{"formula": "Ge4Ni3Pd4Ti", "sg": "P-42m, no. 111", "xc": "MACE-MPA-0 (machine-learned potential)", "c44 [GPa]": 19.79, "Poisson's ratio (Voigt–Reuss–Hill average)": 0.429, "polycrystalline longitudinal sound velocity [km/s]": 4.229, "transverse elastic wave velocity in the polycrystal [km/s]": 1.495, "Debye temperature derived from elastic moduli [K]": 207.2}
{"formula": "RuPt4Pd", "sg": "P4/mmm", "case": "(110) surface, 7.7 Å film", "xc": "DFT-r2SCAN", "mean nearest-neighbour distance [Å]": 2.654, "film thickness t from the outermost nuclear positions [Å]": 5.964, "minimum interatomic distance [Å]": 2.544}